When tetragonal Sn<sub>2</sub>InPd<sub>7</sub> (space group I4/mmm) is calculated with r²SCAN, the minimum Pd–Sn interatomic distance is 2.66 Å, the minimum Pd–In interatomic distance is 2.82 Å and the distance between nearest palladium atoms is 2.82 Å.

When orthorhombic CoV<sub>2</sub>Ti (space group Immm) is calculated with r²SCAN, the μ_Ti is -0.21 Bohr magnetons, the μ_V is -0.03 Bohr magnetons and the μ_Co is 1.17 Bohr magnetons.